First-principles data

* tetragonal Co2ZrSi2 (I4/mmm, #139), (100) facet, thickness t = 9.3 Å: rev-vdW-DF2 (remark: doubtful: it includes the strain energy of another functional's geometry) E_surf 2.9 J/m2
* wurtzite InSb, (11-20) facet, thickness t = 4.6 Å: WC (remark: doubtful: it includes the strain energy of another functional's geometry) E_surf 0.4 J/m2
* hexagonal TiNbN2 (P-6m2, #187), (11-20) facet, thickness t = 5.8 Å: SevenNet-0 (machine-learned potential) E_surf 2.4 J/m2
* Ni3Sn4 (C2/m), (001) surface, 15.3 Å film: LDA (remark: doubtful: it includes the strain energy of another functional's geometry) E_surf 1.2 J/m2
* orthorhombic Si2N2O (Cmc21, #36), (110) facet, thickness t = 9.4 Å: MACE-MPA-0 (machine-learned potential) E_surf 1.8 J/m2
* monoclinic OsSbSe (P21/c, #14), (010) facet, thickness t = 9.5 Å: PET-OMAD-S (machine-learned potential) E_surf 1.1 J/m2
* cubic Ti (Fm-3m, #225), (001) facet, thickness t = 6.1 Å: PBE (remark: doubtful: it includes the strain energy of another functional's geometry) E_surf 1.6 J/m2; vs measured: Ti (phase not stated): mean surface energy 1.7 J/m² (high temperature, printed temperature unit doubtful)
* orthorhombic Sc2SnO5 (Cmcm, #63), (001) facet, thickness t = 10.4 Å: LDA (remark: doubtful: it includes the strain energy of another functional's geometry) E_surf 1.6 J/m2
* Al5AsSb4 (R3m), (11-20) surface, 6.4 Å film: PET-OMat-S (machine-learned potential) E_surf 0.6 J/m2
* cubic GaP, (110) facet, thickness t = 15.4 Å: WC E_surf 0.9 J/m2; vs measured: surface energy 1.9 J/m² (zinc-blende, (110) face)
* tetragonal WSi2 (I4/mmm, #139), (101) facet, thickness t = 9.0 Å: AM05 (remark: doubtful: it includes the strain energy of another functional's geometry) E_surf 2.6 J/m2
* CsCl-type RuTi, (110) facet, thickness t = 12.9 Å: PET-OMat-S (machine-learned potential) E_surf 2.5 J/m2
* monoclinic CoNiCu (C2/m, #12), (100) facet, thickness t = 6.1 Å: EAM (force field) E_surf 1.9 J/m2
* monoclinic MnFe2CoNi2 (P2/m, #10), (001) facet, thickness t = 12.2 Å: PET-OMat-S (machine-learned potential) E_surf 1.9 J/m2
* B20 CrSi, (001) facet, thickness t = 9.2 Å: LDA (remark: doubtful: it includes the strain energy of another functional's geometry) E_surf 2.6 J/m2
* tetragonal RuPd2NiGe2 (P-4m2, #115), (001) facet, thickness t = 19.2 Å: LDA (remark: doubtful: it includes the strain energy of another functional's geometry) E_surf 1.5 J/m2
* orthorhombic TiGeSi (Fdd2, #43), (100) facet, thickness t = 3.7 Å: SevenNet-0 (machine-learned potential) E_surf 1.3 J/m2
* orthorhombic GaAlN2 (Pmn21, #31), (100) facet, thickness t = 9.5 Å: LDA (remark: doubtful: it includes the strain energy of another functional's geometry) E_surf 2.2 J/m2
* TaAsP (C2/m), (010) surface, 5.0 Å film: r2SCAN E_surf 2.0 J/m2
* rutile-type WO2, (100) facet, thickness t = 5.0 Å: PBE E_surf 1.7 J/m2
* TlSe-type TlInTe2, (101) facet, thickness t = 8.1 Å: PET-OMat-S (machine-learned potential) E_surf 0.3 J/m2
* rhombohedral HfZrC2 (R-3m, #166), (10-10) facet, thickness t = 5.7 Å: PET-OMAD-S (machine-learned potential) E_surf 3.7 J/m2
* orthorhombic MnCoP (Pnma, #62), (010) facet, thickness t = 6.9 Å: PBE E_surf 2.1 J/m2
* tetragonal Ti2CN (P4/mmm, #123), (110) facet, thickness t = 8.5 Å: revPBE (remark: doubtful: it includes the strain energy of another functional's geometry) E_surf 1.1 J/m2
* wurtzite BeO (P63mc), (10-10) surface, 4.7 Å film: MACE-MPA-0 (machine-learned potential) E_surf 0.8 J/m2
* orthorhombic PdNiGeSi (Pmm2, #25), (110) facet, thickness t = 7.0 Å: PBE (remark: doubtful: it includes the strain energy of another functional's geometry) E_surf 0.8 J/m2
* rhombohedral Ga2NP (R3m, #160), (11-20) facet, thickness t = 7.1 Å: SevenNet-l3i5 (machine-learned potential) E_surf 0.4 J/m2
* MnFe (P4/mmm), (110) surface, 6.9 Å film: PBEsol (remark: doubtful) E_surf 3.8 J/m2
* rock salt BaSe (Fm-3m, #225), (001) facet, thickness t = 10.0 Å: PBE E_surf 0.3 J/m2
* monoclinic Mg3ZnO4 (C2/m, #12), (010) facet, thickness t = 6.0 Å: PBEsol E_surf 2.1 J/m2
* hexagonal AuAg (P-6m2, #187), (11-20) facet, thickness t = 8.8 Å: EAM (force field) E_surf 1.1 J/m2
* monoclinic GeSiO4 (P21/c, #14), (001) facet, thickness t = 4.7 Å: rigid-ion Morse (force field) E_surf 1.7 J/m2